Simulation summary

Compound	Symmetry	Theory	Remark	Enthalpy of formation [eV per atom]
tetragonal SnPbSi<sub>14</sub>	P-42m	SCAN	doubtful: it includes the strain energy of another functional's geometry	0.13
tetragonal CaSnTi<sub>2</sub>O<sub>6</sub>	P4/mmm	revTPSS	doubtful: it includes the strain energy of another functional's geometry	-2.69